DFT results

With r2SCAN+rVV10 with HSE06 band edges, we obtain for Imm2 Cu₂SnTe₃(121) deposited on C2/c Nb₂O₅(100) (remark: this method failed a lab check: a barrier's change between two metals on one substrate) an n-type SBH of 0.20 eV and a p-type SBH of 3.91 eV. With a dielectric-dependent hybrid+SOC, we obtain for the interface of SrTiₓGe₁₋ₓO₃ (x = 0.75) with LaₓY₁₋ₓScO₃ (x = 0.5), pseudomorphic on SrTiO₃(001) an Ev(SrTi₀.₇₅Ge₀.₂₅O₃) - Ev(La₀.₅Y₀.₅ScO₃) of 0.168 eV, a calculated band gap Eg of SrTi₀.₇₅Ge₀.₂₅O₃ of 3.569 eV and a calculated band gap Eg of La₀.₅Y₀.₅ScO₃ of 6.366 eV.